When Ca₂SiS₄ [P2₁] is calculated with r2SCAN, the m_e* is 0.74 m0.